| crystal | space group | theory | lowest optical phonon at the zone centre (negative if imaginary) [cm⁻¹] |
|---|---|---|---|
| ScGaBi2S6 | Pm | GGA-PBEsol | 37.41 |